DFT results

Mg2Ag6Zn3 (C2/m) by r²SCAN => states at the Fermi level 0.28 per eV per atom
C17H15NO2 (P-1, no. 2) by r2SCAN+rVV10 => mean Bader charge (C) 0.16 e, mean Bader charge (H) 0.06 e, mean Bader charge (O) -1.21 e, mean Bader charge (N) -1.30 e
CuHfGe (Pnma, no. 62) by r²SCAN => states at the Fermi level per eV per atom of its element (Hf 5d) 0.83, states at the Fermi level per eV per atom of its element (Cu 3d) 0.11, states at the Fermi level per eV per atom of its element (Ge 4s) 0.010, states at the Fermi level per eV per atom of its element (Ge 4p) 0.12
Ag4Pt (R-3m, no. 166) by r²SCAN => formation energy 0.0 eV per atom